Relaxed structures from a DFT study of these cases:
- a regular Si-Si bond with added 2 Cl near the interface of SiO2 on Si(001) (model 2)
- a regular Si-Si bond near the interface of SiO2 on Si(001) (model 2)

They can include metastable forms and reference structures, such as a clean host or a free molecule. Learned potentials proposed many of the starting structures, and made any amorphous part.

A periodic cell (Cl2H6O84Si167, charge -2), relaxed in r2SCAN:
259
Lattice="12.1738 0 0 0 12.1738 0 0.0833 -0.0539 29.9199" pbc="T T T"
H 12.073 8.16 0.028
Si 9.043 6.94 0.193
Si 7.023 10.755 0.527
Si 4.084 5.226 0.648
O 7.829 7.939 0.617
Si 0.918 0.414 0.817
O 8.553 5.559 0.882
H 3.506 1.237 1.02
O 3.796 6.772 1.026
Si 10.055 3.015 1.078
Si 11.131 7.742 1.081
O 2.019 11.411 1.109
Si 4.89 1.756 1.183
Si 0.014 4.094 1.218
Si 10.895 11.645 1.232
O 2.949 9.083 1.838
Si 7.293 8.832 1.916
Si 6.115 0.047 2.194
Si 8.706 4.584 2.204
Si 1.115 2.324 2.298
Si 4.707 3.742 2.352
Si 3.504 7.636 2.388
Si 10.959 9.652 2.435
Si 2.482 10.546 2.426
Si 9.89 1.148 2.452
Si 12.027 6.06 2.456
Si 6.713 4.253 3.505
Si 5.558 7.982 3.464
Si 7.9 0.651 3.61
Si 8.998 9.171 3.591
Si 4.318 11.481 3.588
Si 2.939 2.979 3.673
Si 1.771 6.657 3.691
Si 10.232 5.446 3.793
Si 0.605 10.203 3.801
Si 11.611 1.798 3.859
Si 6.082 6.103 4.853
Si 3.648 1.137 4.959
Si 7.271 2.462 4.963
Si 2.357 4.813 5.034
Si 9.61 7.333 5.017
Si 4.902 9.686 4.977
Si 8.455 10.976 4.984
Si 10.921 3.641 5.138
Si 1.178 8.409 5.146
Si 0.016 12.084 5.107
Si 5.455 1.803 6.336
Si 4.254 5.454 6.288
Si 1.859 0.531 6.399
Si 9.068 3.007 6.412
Si 7.818 6.672 6.363
Si 11.462 7.856 6.419
Si 3.065 9.063 6.371
Si 6.668 10.331 6.369
Si 10.297 11.517 6.378
Si 0.575 4.234 6.467
Si 9.703 1.166 7.743
Si 4.832 3.629 7.706
Si 8.459 4.85 7.742
Si 3.63 7.239 7.724
Si 7.238 8.496 7.732
Si 10.889 9.702 7.747
Si 2.437 10.876 7.747
Si 6.064 12.149 7.716
Si 1.202 2.356 7.755
Si 12.102 6.056 7.794
Si 7.892 0.526 9.088
Si 11.541 1.738 9.115
Si 3.015 2.993 9.101
Si 6.643 4.216 9.102
Si 10.28 5.424 9.134
Si 1.785 6.686 9.1
Si 5.421 7.883 9.1
Si 9.068 9.073 9.092
Si 0.561 10.307 9.075
Si 4.256 11.516 9.084
Si 3.611 1.134 10.45
Si 7.254 2.341 10.418
Si 2.376 4.836 10.433
Si 10.909 3.569 10.46
Si 6.043 6.066 10.45
Si 9.688 7.279 10.472
Si 1.141 8.511 10.466
Si 4.839 9.713 10.471
Si 8.494 10.886 10.473
Si 12.144 12.078 10.51
Si 5.445 1.705 11.79
Si 9.077 2.903 11.781
Si 0.552 4.232 11.814
Si 4.203 5.446 11.776
Si 7.869 6.686 11.821
Si 2.953 9.183 11.789
Si 6.679 10.296 11.84
Si 1.811 0.51 11.865
Si 11.492 7.895 11.86
Si 10.323 11.407 11.878
Si 8.45 4.773 13.043
Si 3.518 7.325 13.036
Si 1.215 2.395 13.119
Si 4.839 3.563 13.067
Si 9.667 1.06 13.163
Si 12.032 6.049 13.179
Si 7.329 8.519 13.237
Si 6.013 12.075 13.235
Si 10.938 9.632 13.375
Si 2.397 10.893 13.352
Si 5.335 7.948 14.337
Si 11.556 1.698 14.386
Si 6.649 4.171 14.402
Si 1.734 6.72 14.42
Si 3.081 2.964 14.461
Si 10.179 5.337 14.486
Si 7.849 0.46 14.579
Si 4.258 11.466 14.733
Si 9.128 9.056 14.811
Si 0.579 10.284 14.807
Si 5.979 6.097 15.542
Si 2.521 4.908 15.623
Si 10.888 3.465 15.716
Si 7.378 2.419 15.778
Si 9.022 6.856 15.895
Si 12.146 0.103 15.99
Si 3.685 1.244 15.966
O 7.395 6.81 16.004
Si 1.38 8.382 16.09
Si 4.955 9.546 16.051
Si 8.513 10.952 16.158
Si 0.569 4.343 16.771
Si 4.134 5.987 17.001
O 11.951 5.78 17.066
Si 10.103 0.262 17.209
Si 5.606 1.977 17.172
Si 9.299 2.513 17.162
Si 1.791 0.872 17.311
Si 3.414 8.286 17.317
Si 6.792 9.936 17.511
Cl 9.206 5.987 17.799
Si 0.276 7.136 17.767
O 5.379 3.307 18.092
O 6.215 0.874 18.206
H 2.166 11.935 18.224
Si 1.462 2.976 18.433
Si 4.281 4.36 18.648
O 9.072 3.121 18.693
O 11.287 7.764 18.668
O 2.935 3.488 18.947
O 3.192 8.716 18.916
O 10.371 10.137 18.905
Si 6.106 11.627 18.953
Cl 1.561 6.187 19.151
Si 10.655 11.674 19.326
Si 7.252 8.467 19.413
O 6.375 7.073 19.468
Si 10.371 8.697 19.601
O 4.615 11.569 19.599
O 0.496 2.941 19.742
O 8.842 8.207 19.759
O 12.196 11.85 19.853
O 4.836 4.96 20.053
O 7.178 11.598 20.177
Si 8.924 3.068 20.298
Si 3.116 8.479 20.525
Si 5.43 6.36 20.597
H 6.718 9.222 20.569
O 9.742 12.042 20.625
O 7.988 1.832 20.737
O 2.438 0.1 20.851
O 10.372 2.839 20.975
O 8.255 4.396 20.959
O 4.178 7.33 20.977
O 11.143 8.863 21.006
Si 3.808 11.412 20.98
Si 8.23 0.268 21.053
O 1.61 8.241 21.09
Si 0.859 0.032 21.2
Si 11.965 2.808 21.174
O 3.543 9.852 21.253
O 0.307 1.418 21.824
O 11.857 6.553 21.799
Si 0.162 8.095 21.785
O 6.347 5.967 21.885
O 0.167 3.994 22.188
O 4.696 11.919 22.228
Si 7.353 4.752 22.269
O 0.712 11.061 22.31
H 8.046 -0.012 22.478
O 6.551 3.417 22.735
Si 12.06 5.401 22.901
O 0.169 8.739 23.278
O 8.258 5.195 23.546
Si 0.085 10.329 23.59
O 1.185 5.84 23.732
Si 4.652 0.09 23.8
O 10.737 10.852 23.766
O 4.954 1.663 23.905
O 10.818 5.378 23.922
Si 6.151 2.7 24.13
O 3.186 11.932 24.398
Si 9.463 4.823 24.57
O 5.758 11.459 24.64
O 9.636 3.214 24.718
O 7.402 1.904 24.797
O 8.245 10.683 24.782
O 5.579 6.431 24.931
O 6.347 8.932 24.929
O 0.967 10.642 24.914
O 3.266 5.182 24.994
Si 9.764 11.146 25.026
O 5.609 3.837 25.126
O 9.711 0.583 25.247
Si 1.686 5.407 25.189
Si 8.894 1.969 25.436
Si 6.763 10.434 25.354
Si 4.772 5.149 25.503
Si 2.422 11.046 25.507
O 0.981 3.985 25.572
Si 6.061 7.657 25.864
O 3.304 9.741 25.877
O 9.22 5.494 26.028
O 1.343 6.615 26.215
O 10.368 10.198 26.184
O 2.92 2.532 26.582
O 7.4 7.273 26.679
O 0.469 1.566 26.793
Si 1.367 2.939 26.761
O 4.887 7.974 26.926
O 2.221 11.827 26.904
O 8.802 2.285 27.01
O 6.699 10.549 26.98
O 4.742 5.229 27.117
H 3.61 2.683 27.239
Si 8.292 6.048 27.242
Si 3.744 9.045 27.285
O 12.05 8.511 27.47
Si 1.126 7.442 27.598
Si 11.163 9.887 27.55
Si 0.932 0.258 27.672
O 7.308 4.846 27.727
O 12.06 11.212 27.823
O 2.452 8.323 27.932
O 5.435 2.954 28.054
O 1.062 3.733 28.115
Si 5.777 4.545 28.144
O 5.544 0.335 28.212
O 4.421 10.117 28.299
Si 5.856 10.906 28.355
O 9.262 0.162 28.453
Si 8.891 1.741 28.519
O 9.16 6.602 28.492
O 0.945 6.3 28.744
O 10.016 9.809 28.712
Si 5.875 1.708 29.02
O 1.263 0.78 29.166
O 7.468 1.877 29.267
Si 1.301 4.79 29.299
O 9.916 2.64 29.375
O 5.492 5.14 29.608
Si 9.387 11.105 29.554
O 2.89 4.681 29.681

A periodic cell (Cl2H6O84Si167, charge -2), relaxed in r2SCAN:
259
Lattice="12.1738 0 0 0 12.1738 0 0.0833 -0.0539 29.9199" pbc="T T T"
H 12.076 8.159 0.031
Si 9.048 6.941 0.198
Si 7.03 10.75 0.526
Si 4.077 5.217 0.644
O 7.83 7.934 0.623
Si 0.912 0.412 0.827
O 8.558 5.556 0.879
H 3.507 1.228 1.016
O 3.779 6.761 1.023
Si 10.051 3.012 1.079
Si 11.133 7.743 1.084
O 2.014 11.408 1.111
Si 4.891 1.748 1.181
Si 0.01 4.093 1.222
Si 10.892 11.643 1.243
O 2.94 9.077 1.835
Si 7.291 8.83 1.919
Si 6.114 0.039 2.193
Si 8.702 4.583 2.202
Si 1.108 2.323 2.3
Si 4.702 3.736 2.347
Si 3.496 7.631 2.384
Si 10.954 9.649 2.441
Si 2.477 10.54 2.424
Si 9.881 1.147 2.453
Si 12.023 6.06 2.458
Si 6.707 4.253 3.498
Si 5.552 7.979 3.458
Si 7.892 0.648 3.611
Si 8.992 9.169 3.596
Si 4.312 11.476 3.583
Si 2.934 2.978 3.668
Si 1.765 6.659 3.691
Si 10.225 5.45 3.792
Si 0.599 10.204 3.802
Si 11.6 1.802 3.857
Si 6.073 6.1 4.846
Si 3.636 1.133 4.949
Si 7.26 2.463 4.956
Si 2.351 4.812 5.027
Si 9.601 7.334 5.02
Si 4.892 9.682 4.972
Si 8.447 10.975 4.987
Si 10.914 3.646 5.135
Si 1.169 8.41 5.146
Si 12.173 12.088 5.101
Si 5.441 1.802 6.323
Si 4.245 5.448 6.282
Si 1.839 0.543 6.386
Si 9.057 3.013 6.401
Si 7.805 6.672 6.359
Si 11.455 7.859 6.42
Si 3.055 9.066 6.368
Si 6.654 10.331 6.366
Si 10.289 11.519 6.382
Si 0.57 4.243 6.46
Si 9.693 1.178 7.736
Si 1.196 2.369 7.747
Si 4.814 3.62 7.699
Si 8.444 4.849 7.739
Si 3.615 7.233 7.713
Si 7.221 8.495 7.728
Si 2.407 10.888 7.725
Si 6.044 12.152 7.709
Si 12.097 6.059 7.793
Si 10.887 9.704 7.752
Si 7.875 0.548 9.072
Si 11.538 1.751 9.102
Si 3.004 2.998 9.107
Si 6.622 4.208 9.09
Si 10.272 5.421 9.121
Si 1.781 6.684 9.103
Si 5.397 7.882 9.09
Si 9.053 9.079 9.079
Si 0.563 10.303 9.086
Si 4.209 11.544 9.055
Si 7.233 2.349 10.425
Si 2.374 4.841 10.444
Si 6.008 6.05 10.429
Si 9.676 7.277 10.449
Si 4.752 9.729 10.412
Si 8.475 10.905 10.441
Si 3.591 1.141 10.466
Si 10.905 3.575 10.457
Si 1.152 8.501 10.486
Si 12.148 12.1 10.492
Si 6.571 10.377 11.709
Si 5.419 1.738 11.813
Si 9.068 2.913 11.775
Si 0.553 4.225 11.816
Si 4.191 5.452 11.807
Si 7.84 6.677 11.768
Si 11.483 7.886 11.839
Si 2.957 9.154 11.847
Si 10.321 11.44 11.832
Si 1.799 0.494 11.891
Si 8.45 4.787 13.039
Si 7.164 8.578 13.01
Si 1.213 2.39 13.134
Si 4.826 3.592 13.12
Si 3.552 7.303 13.133
Si 9.659 1.066 13.156
Si 12.054 6.052 13.17
Si 5.973 12.083 13.218
Si 10.921 9.655 13.298
Si 2.357 10.862 13.394
Si 11.552 1.688 14.395
Si 6.673 4.193 14.432
Si 5.419 7.923 14.416
Si 8.907 9.175 14.427
Si 3.054 2.975 14.51
Si 10.206 5.344 14.472
Si 1.72 6.707 14.475
Si 7.823 0.459 14.551
Si 4.246 11.454 14.746
Si 0.531 10.21 14.855
Si 9.03 7.101 15.501
Si 10.91 3.47 15.731
Si 2.496 4.916 15.702
Si 6.164 6.109 15.67
Si 7.388 2.403 15.764
Si 12.134 0.071 15.997
Si 3.685 1.233 15.986
Si 4.961 9.54 16.085
Si 8.472 10.919 16.087
Si 1.329 8.287 16.221
O 7.663 6.601 16.285
Si 0.556 4.298 16.894
Cl 10.184 8.07 16.929
Si 4.203 5.982 17.013
Si 9.312 2.491 17.147
Si 10.091 0.185 17.218
Si 5.629 1.958 17.177
Si 1.8 0.789 17.327
Si 3.416 8.262 17.346
O 11.831 5.613 17.416
Si 6.818 9.907 17.539
Si 0.265 6.998 17.993
O 5.481 3.308 18.089
O 6.202 0.832 18.203
H 2.179 11.814 18.192
Si 1.534 2.88 18.465
O 9.087 3.241 18.62
Si 4.344 4.328 18.638
O 3.039 3.381 18.883
O 3.202 8.69 18.945
O 10.492 9.998 19.017
Si 6.098 11.597 18.975
Cl 1.758 6.059 19.2
O 11.526 7.563 19.201
Si 10.666 11.575 19.344
Si 7.324 8.411 19.437
O 6.388 7.055 19.489
O 4.598 11.521 19.602
O 0.653 2.892 19.83
O 8.904 8.045 19.759
Si 10.43 8.593 19.794
O 12.193 11.845 19.871
O 4.85 4.936 20.06
Si 8.967 3.092 20.227
O 7.131 11.604 20.232
O 8.034 1.833 20.595
Si 5.438 6.337 20.615
Si 3.103 8.444 20.552
H 6.859 9.19 20.606
O 9.716 11.964 20.609
O 2.432 0.082 20.861
O 10.423 2.803 20.858
Si 8.232 0.29 21.026
O 8.315 4.391 20.959
O 4.189 7.308 21.006
Si 3.795 11.379 20.99
O 1.584 8.217 21.098
Si 0.855 0.004 21.225
Si 11.995 2.769 21.191
O 11.053 8.874 21.261
O 3.524 9.822 21.278
O 0.281 1.373 21.872
O 6.37 5.929 21.89
O 11.868 6.533 21.862
Si 0.167 8.077 21.87
O 0.12 3.952 22.23
O 4.686 11.894 22.233
Si 7.401 4.731 22.266
O 0.73 11.019 22.323
H 8.066 0.12 22.471
O 6.625 3.378 22.727
Si 12.074 5.369 22.943
O 0.274 8.712 23.37
O 8.301 5.187 23.542
Si 0.121 10.307 23.626
O 1.228 5.787 23.736
Si 4.668 0.082 23.8
O 10.764 10.814 23.785
O 4.987 1.653 23.885
O 10.857 5.369 23.994
Si 6.193 2.676 24.121
O 3.209 11.95 24.428
Si 9.483 4.807 24.591
O 5.776 11.444 24.633
O 9.649 3.196 24.722
O 7.425 1.868 24.804
O 8.263 10.677 24.782
O 5.6 6.42 24.921
O 6.371 8.919 24.932
O 0.983 10.68 24.947
O 3.299 5.143 25.003
Si 9.786 11.126 25.033
O 5.656 3.826 25.107
Si 1.721 5.374 25.199
O 9.743 0.564 25.252
Si 8.917 1.945 25.44
Si 6.782 10.424 25.352
Si 4.809 5.13 25.495
Si 2.446 11.058 25.532
O 1.01 3.956 25.583
Si 6.074 7.644 25.861
O 3.319 9.742 25.882
O 9.22 5.471 26.047
O 1.373 6.587 26.219
O 10.373 10.181 26.202
O 2.933 2.509 26.634
O 7.403 7.253 26.691
O 0.482 1.542 26.797
Si 1.377 2.917 26.781
O 4.892 7.959 26.915
O 2.251 11.82 26.942
O 8.817 2.267 27.012
O 6.712 10.542 26.979
O 4.783 5.215 27.108
H 3.621 2.694 27.282
Si 8.302 6.037 27.259
Si 3.756 9.033 27.284
O 12.062 8.49 27.468
Si 1.141 7.425 27.595
Si 11.178 9.868 27.56
Si 0.945 0.242 27.686
O 7.333 4.832 27.763
O 12.081 11.188 27.834
O 2.464 8.31 27.929
O 5.45 2.945 28.061
O 1.041 3.717 28.125
O 5.546 0.322 28.211
Si 5.796 4.535 28.156
O 4.439 10.095 28.304
Si 5.867 10.894 28.354
O 9.28 0.148 28.455
Si 8.901 1.725 28.521
O 9.174 6.608 28.497
O 0.951 6.29 28.746
O 10.035 9.794 28.727
Si 5.883 1.693 29.021
O 1.254 0.782 29.179
O 7.477 1.851 29.268
Si 1.297 4.778 29.301
O 9.918 2.634 29.377
O 5.489 5.138 29.611
Si 9.398 11.093 29.558
O 2.89 4.663 29.672

A periodic cell (Cl2H6O84Si167, charge -2), relaxed in r2SCAN:
259
Lattice="12.1738 0 0 0 12.1738 0 0.0833 -0.0539 29.9199" pbc="T T T"
H 12.119 8.187 0.046
Si 9.068 6.954 0.184
Si 7.023 10.753 0.531
O 7.852 7.941 0.636
Si 4.104 5.247 0.658
Si 0.926 0.415 0.816
O 8.598 5.576 0.895
O 3.844 6.798 1.038
H 3.516 1.241 1.088
Si 10.053 3.015 1.075
Si 11.158 7.76 1.079
O 2.035 11.425 1.131
Si 4.902 1.765 1.208
Si 0.017 4.099 1.219
Si 10.902 11.651 1.252
Si 7.313 8.844 1.923
O 2.975 9.105 1.862
Si 6.134 0.057 2.204
Si 8.726 4.601 2.212
Si 1.124 2.337 2.297
Si 4.727 3.762 2.362
Si 3.53 7.655 2.398
Si 2.503 10.566 2.446
Si 9.906 1.159 2.467
Si 12.046 6.075 2.454
Si 10.983 9.66 2.454
Si 6.732 4.282 3.517
Si 5.579 8.007 3.484
Si 7.915 0.671 3.624
Si 9.02 9.194 3.607
Si 4.339 11.502 3.606
Si 2.949 3.009 3.674
Si 1.789 6.684 3.692
Si 10.258 5.47 3.804
Si 0.625 10.229 3.819
Si 11.628 1.821 3.866
Si 6.118 6.136 4.874
Si 3.667 1.169 4.968
Si 7.295 2.489 4.977
Si 2.381 4.846 5.038
Si 9.63 7.358 5.032
Si 4.928 9.716 5
Si 8.479 11.002 5.003
Si 10.952 3.668 5.147
Si 0.032 12.115 5.119
Si 1.21 8.436 5.158
Si 5.475 1.841 6.345
Si 4.281 5.495 6.289
Si 1.878 0.574 6.406
Si 9.093 3.046 6.419
Si 7.845 6.711 6.388
Si 11.49 7.896 6.426
Si 3.091 9.101 6.392
Si 6.692 10.367 6.391
Si 10.318 11.552 6.397
Si 0.602 4.28 6.472
Si 6.086 0.019 7.729
Si 4.87 3.682 7.702
Si 3.666 7.278 7.737
Si 9.721 1.208 7.758
Si 1.234 2.411 7.761
Si 8.483 4.886 7.76
Si 12.129 6.098 7.808
Si 7.271 8.537 7.754
Si 10.921 9.739 7.769
Si 2.463 10.929 7.758
Si 7.905 0.592 9.112
Si 11.568 1.795 9.113
Si 3.052 3.073 9.096
Si 6.668 4.266 9.123
Si 10.306 5.469 9.146
Si 1.817 6.729 9.114
Si 5.458 7.918 9.116
Si 9.096 9.126 9.116
Si 0.6 10.349 9.101
Si 4.273 11.581 9.099
Si 3.665 1.237 10.447
Si 7.273 2.406 10.461
Si 10.934 3.615 10.468
Si 2.413 4.895 10.464
Si 6.079 6.11 10.485
Si 9.709 7.32 10.482
Si 1.194 8.55 10.492
Si 4.862 9.759 10.458
Si 8.522 10.953 10.488
Si 12.178 12.147 10.503
Si 1.857 0.639 11.821
Si 9.106 2.97 11.808
Si 0.575 4.287 11.819
Si 4.24 5.505 11.828
Si 3.025 9.209 11.821
Si 6.686 10.358 11.82
Si 5.461 1.804 11.854
Si 7.904 6.724 11.854
Si 11.521 7.94 11.851
Si 10.357 11.498 11.884
Si 8.5 4.823 13.107
Si 3.608 7.369 13.136
Si 9.711 1.145 13.203
Si 1.234 2.471 13.151
Si 4.857 3.658 13.176
Si 12.042 6.09 13.175
Si 7.353 8.6 13.206
Si 2.48 11.03 13.241
Si 6.04 12.13 13.23
Si 10.967 9.703 13.33
Si 1.723 6.761 14.42
Si 5.472 7.974 14.444
Si 11.58 1.829 14.458
Si 3.043 3.08 14.544
Si 6.714 4.24 14.492
Si 10.22 5.413 14.549
Si 7.874 0.492 14.573
Si 0.679 10.427 14.616
Si 9.129 9.094 14.73
Si 4.279 11.548 14.723
Si 6.185 6.168 15.726
Si 7.394 2.408 15.817
Si 2.447 5.021 15.756
Si 12.165 0.12 15.935
Si 10.953 3.582 15.87
Si 1.456 8.591 15.895
Si 3.678 1.309 15.982
Si 9.232 7.032 15.987
Si 4.925 9.611 16.07
Si 8.511 10.95 16.121
O 7.628 6.69 16.364
Si 4.184 6.035 17.023
Si 0.577 4.486 17.101
Si 10.137 0.171 17.2
Si 5.578 2.095 17.219
Si 9.32 2.476 17.187
Cl 12.063 8.691 17.243
Si 1.777 0.838 17.292
Si 3.366 8.28 17.297
Si 6.741 10.053 17.522
O 11.893 5.77 17.686
Si 10.283 6.086 17.893
O 5.425 3.53 17.955
H 2.143 11.844 18.138
O 6.041 1.025 18.361
Si 1.548 2.895 18.5
O 8.947 3.031 18.705
Si 4.199 4.411 18.68
O 3.13 3.162 18.826
O 3.105 8.648 18.883
O 10.196 9.868 18.976
Si 5.998 11.717 18.983
O 10.267 7.159 19.142
Si 10.581 11.416 19.293
Cl 2.064 5.713 19.396
O 6.238 7.112 19.498
Si 6.885 8.623 19.52
O 4.507 11.492 19.587
O 12.114 11.598 19.843
O 0.686 2.767 19.871
Si 9.929 8.54 19.864
O 4.884 4.884 20.088
O 8.353 8.565 20.244
O 7.05 11.653 20.223
Si 8.914 3.041 20.316
Si 2.966 8.341 20.479
H 6.008 9.358 20.453
O 9.664 11.918 20.544
Si 5.349 6.326 20.634
O 2.324 0.025 20.839
O 8.055 1.798 20.878
O 10.422 2.888 20.86
O 8.238 4.365 20.982
O 4.092 7.285 21.032
O 1.432 8.127 20.976
Si 3.673 11.296 20.952
Si 8.206 0.205 21.071
O 10.931 8.711 21.12
Si 11.977 2.693 21.198
O 3.345 9.749 21.204
Si 0.748 12.05 21.18
O 0.114 1.227 21.816
O 11.795 6.386 21.788
Si 12.211 7.947 21.754
O 6.319 5.961 21.905
O 4.576 11.775 22.21
O 0.163 3.814 22.297
Si 7.322 4.741 22.274
O 0.668 10.919 22.315
H 8.069 12.031 22.486
O 6.52 3.407 22.756
Si 12.047 5.27 22.907
O 0.125 8.59 23.264
O 8.239 5.175 23.556
Si 12.226 10.176 23.585
O 1.169 5.76 23.724
Si 4.591 0.011 23.759
O 4.931 1.582 23.825
O 10.715 10.733 23.799
O 10.821 5.284 23.958
Si 6.103 2.636 24.108
O 3.138 11.889 24.412
Si 9.438 4.774 24.57
O 5.709 11.396 24.612
O 9.573 3.161 24.721
O 7.343 1.84 24.804
O 8.208 10.627 24.787
O 6.312 8.879 24.945
O 0.95 10.494 24.91
O 3.243 5.171 25.037
O 5.593 6.355 24.954
Si 9.729 11.084 25.026
O 5.526 3.739 25.135
O 9.67 0.526 25.234
Si 1.658 5.378 25.191
Si 6.719 10.39 25.34
Si 8.841 1.907 25.424
Si 4.755 5.089 25.511
Si 2.386 10.967 25.494
O 0.972 3.957 25.617
Si 6.047 7.601 25.875
O 3.313 9.696 25.883
O 9.211 5.453 26.036
O 1.296 6.599 26.202
O 10.307 10.172 26.231
O 2.908 2.429 26.601
O 7.389 7.241 26.7
O 0.451 1.537 26.813
Si 1.371 2.896 26.779
O 4.871 7.913 26.942
O 2.167 11.747 26.894
O 8.761 2.227 27.007
O 6.658 10.537 26.973
O 4.743 5.177 27.129
H 3.627 2.691 27.185
Si 8.295 6.021 27.244
Si 3.734 8.995 27.288
O 12.023 8.489 27.49
Si 1.099 7.419 27.586
Si 11.134 9.863 27.571
Si 0.912 0.218 27.672
O 7.322 4.818 27.755
O 2.431 8.286 27.931
O 12.02 11.193 27.855
O 5.446 2.927 28.076
O 1.116 3.683 28.152
Si 5.788 4.518 28.155
O 5.499 0.3 28.252
O 4.41 10.059 28.32
Si 5.828 10.872 28.352
O 9.287 0.147 28.477
Si 8.877 1.716 28.52
O 9.167 6.595 28.492
O 0.92 6.273 28.735
O 10.009 9.78 28.761
Si 5.864 1.676 29.036
O 1.27 0.746 29.164
O 7.46 1.81 29.288
Si 1.308 4.78 29.301
O 9.879 2.647 29.379
O 5.502 5.131 29.614
Si 9.392 11.094 29.576
O 2.89 4.711 29.724
